Simulation summary

With r²SCAN+U, we obtain for Ca2Mn(BO3)2 (C2/m) an energy above hull of 24 meV/atom and a density of 3.53 g/cm³.

With r²SCAN+rVV10, we obtain for K3InSe3 (C2/m) a mean electron effective mass of 0.31 m_e.